DFT results

PET-OMat-S (machine-learned potential) predicts that Pd₄Au₃Ag₂Sn₃ in P3̄m1 (remark: without LO-TO splitting) has a highest-frequency Γ mode without LO–TO splitting of 146 cm⁻¹.
SevenNet-0 (machine-learned potential) predicts that In₃Ag₅O₄ in C2/m (remark: without LO-TO splitting) has a highest-frequency Γ mode without LO–TO splitting of 471 cm⁻¹.
PET-OMAD-S (machine-learned potential) predicts that C15 LaNi₂ (-4.5% biaxial (001) strain at constant perpendicular cell length) (remark: without LO-TO splitting) has a highest-frequency Γ mode without LO–TO splitting of 296 cm⁻¹.
PET-OMat-S (machine-learned potential) gives a 2D slab of copper(I) bromide (remark: without LO-TO splitting) a highest-frequency Γ mode without LO–TO splitting of 170 cm⁻¹.